{"compound": "amorphous In-Ga-Zn-O (In:Ga:Zn = 1:1:2)", "system": "O atom (bonded to 2 In, 1 Ga and 1 Zn; 3.75 Å from the defect) at interstitial H (charge -1; as a hydroxyl; nearest metals Zn at 2.4 Å, Zn at 2.4 Å, Zn at 2.5 Å, Zn at 2.8 Å and In at 2.9 Å)", "method": "DFT (r2SCAN)", "remark": "such values missed their lab check; a learned potential made the glass; it may ionize in a larger cell; metals trap two of the electrons, and in HSE06 such forms are almost never as stable as charge +1; includes a lasting rearrangement of the glass", "nuclear quadrupole coupling constant C_Q of ¹⁷O [MHz]": 2.87, "quadrupole asymmetry parameter η": 0.61}
{"compound": "amorphous In-Ga-Zn-O (In:Ga:Zn = 1:2:1)", "system": "O atom (bonded to 1 In and 2 Ga; to 2 In and 2 Ga without the defect; 3.35 Å from the defect) at an O vacancy (charge +2; the missing O was bonded to 1 In and 2 Ga; nearest metals Ga at 2.1 Å, Ga at 2.3 Å, In at 3.2 Å, In at 3.4 Å and Ga at 3.5 Å)", "method": "LAK on r2SCAN geometries", "remark": "such values missed their lab check; a learned potential made the glass; the structure isn't a minimum in HSE06; includes a lasting rearrangement of the glass", "nuclear quadrupole coupling constant C_Q of ¹⁷O [MHz]": 4.52}
{"compound": "amorphous In-Ga-Zn oxide (In:Ga:Zn = 3:1:1)", "system": "O atom (bonded to 2 In, 1 Ga and 1 Zn; to 1 In, 1 Ga and 1 Zn without the defect; 2.88 Å from the defect) at an O vacancy (charge +2; the missing O was bonded to 2 In and 2 Zn; nearest metals In at 2.0 Å, In at 2.2 Å, Zn at 2.6 Å, Zn at 2.9 Å and Zn at 3.1 Å)", "method": "DFT (r2SCAN)", "remark": "such values missed their lab check; a learned potential made the glass; includes a lasting rearrangement of the glass", "nuclear quadrupole coupling constant C_Q of ¹⁷O [MHz]": 4.43, "quadrupole asymmetry parameter η": 0.27}
{"compound": "amorphous In-Ga-Zn-O (In:Ga:Zn = 1:3:6)", "system": "O atom (bonded to 1 Ga and 3 Zn at 1.85 to 2.45 Å), melt-quench model no. 8, without defects", "method": "LAK on r2SCAN geometries", "remark": "such values missed their lab check; a learned potential made the glass", "nuclear quadrupole coupling constant C_Q of ¹⁷O [MHz]": 2.40}